Simulation summary

Task: estimate the rVV10 result for a neutral vanadium antisite on the Nb site (site 2 of 2) in VWNb$_{2}$S$_{8}$ (Pmm2) (24-atom cell, from the pure elements).
Answer: defect formation enthalpy ΔH$_{f}$ 0.47 eV

Task: estimate the DFT (PBEsol) result for a neutral Ag vacancy (site 5 of 5) in Ag7Te3Se (Cm) (33-atom cell, from the pure elements).
Answer: defect formation enthalpy ΔH$_{f}$ 0.26 eV